Simulation summary

Compound	Space group	Method	Bulk modulus B [GPa]
Al5NiRh2Ru2	#99	PET-OMat-S (machine-learned potential)	184
Ru4AuAl5	P4/mmm	PET-OMat-S (machine-learned potential)	175
WZr2Si2	#127	r²SCAN	181
AlCu4Y5	#123	PBEsol	76